DFT results

compound, symmetry, theory, remark, highest optical phonon frequency at Γ [cm^-1]
ZrNiSi4, R-3m, PET-OMAD-S (machine-learned potential), without LO-TO splitting, 414